{"compound": "rhombohedral MgZr4C3", "space_group": "R-3m, no. 166", "method": "r2SCAN", "√⟨v_F²⟩ [10⁵ m/s]": 3.92, "ωp,a [eV]": 2.85, "b-axis plasma frequency [eV]": 2.85, "ωp,c [eV]": 2.16}
{"compound": "cubic LiSc2Ir", "space_group": "Fm-3m, no. 225", "method": "r2SCAN", "√⟨v_F²⟩ [10⁵ m/s]": 4.30, "ωp,a [eV]": 4.01, "b-axis plasma frequency [eV]": 4.01, "ωp,c [eV]": 4.01}
{"compound": "Sc5Ir4Si10", "space_group": "P4/mbm", "method": "r2SCAN", "√⟨v_F²⟩ [10⁵ m/s]": 3.72, "ωp,a [eV]": 1.93, "b-axis plasma frequency [eV]": 1.93, "ωp,c [eV]": 4.08}
{"compound": "Sr2Ta15O32", "space_group": "R-3", "method": "r2SCAN", "√⟨v_F²⟩ [10⁵ m/s]": 0.77, "ωp,a [eV]": 0.62, "b-axis plasma frequency [eV]": 0.62, "ωp,c [eV]": 0.49}
{"compound": "Sc2InC MAX phase", "method": "r2SCAN", "√⟨v_F²⟩ [10⁵ m/s]": 6.59, "ωp,a [eV]": 4.92, "b-axis plasma frequency [eV]": 4.92, "ωp,c [eV]": 0.62}
{"compound": "cubic Ta4CN3", "space_group": "Pm-3m, no. 221", "method": "r2SCAN", "√⟨v_F²⟩ [10⁵ m/s]": 9.87, "ωp,a [eV]": 9.66, "b-axis plasma frequency [eV]": 9.66, "ωp,c [eV]": 9.66}
{"compound": "orthorhombic Au3Al", "space_group": "Pmmn, no. 59", "method": "r2SCAN", "√⟨v_F²⟩ [10⁵ m/s]": 11.82, "ωp,a [eV]": 8.55, "b-axis plasma frequency [eV]": 7.35, "ωp,c [eV]": 6.54}
{"compound": "Ti2ZnN", "space_group": "P63/mmc", "method": "r2SCAN", "√⟨v_F²⟩ [10⁵ m/s]": 3.79, "ωp,a [eV]": 4.02, "b-axis plasma frequency [eV]": 4.02, "ωp,c [eV]": 2.65}
{"compound": "Pd2Si", "space_group": "P-62m", "method": "r2SCAN", "√⟨v_F²⟩ [10⁵ m/s]": 7.44, "ωp,a [eV]": 4.19, "b-axis plasma frequency [eV]": 4.19, "ωp,c [eV]": 4.94}
{"compound": "orthorhombic Sc2GeAs", "space_group": "Cmcm, no. 63", "method": "r2SCAN", "√⟨v_F²⟩ [10⁵ m/s]": 4.52, "ωp,a [eV]": 2.17, "b-axis plasma frequency [eV]": 2.42, "ωp,c [eV]": 3.84}
{"compound": "CoGe2", "space_group": "Cmce", "method": "r2SCAN", "√⟨v_F²⟩ [10⁵ m/s]": 4.54, "ωp,a [eV]": 1.67, "b-axis plasma frequency [eV]": 4.22, "ωp,c [eV]": 4.33}
{"compound": "cubic Sc3SnB", "space_group": "Pm-3m, no. 221", "method": "r2SCAN", "√⟨v_F²⟩ [10⁵ m/s]": 2.67}
{"compound": "cubic ordered Hf0.25Zr0.75N", "space_group": "Pm-3m, no. 221", "method": "r2SCAN", "√⟨v_F²⟩ [10⁵ m/s]": 10.61, "ωp,a [eV]": 8.80, "b-axis plasma frequency [eV]": 8.80, "ωp,c [eV]": 8.80}
{"compound": "Mo3Al2Si4", "space_group": "C2", "method": "r2SCAN", "√⟨v_F²⟩ [10⁵ m/s]": 2.66, "ωp,a [eV]": 1.95, "b-axis plasma frequency [eV]": 2.20, "ωp,c [eV]": 3.51}
{"compound": "Ti4GaC3 MAX phase", "method": "r2SCAN", "√⟨v_F²⟩ [10⁵ m/s]": 4.58, "ωp,a [eV]": 3.66, "b-axis plasma frequency [eV]": 3.66, "ωp,c [eV]": 1.64}
{"compound": "Ni3RhGa4", "space_group": "P4/mmm", "method": "r2SCAN", "√⟨v_F²⟩ [10⁵ m/s]": 6.23, "ωp,a [eV]": 5.91, "b-axis plasma frequency [eV]": 5.91, "ωp,c [eV]": 4.43}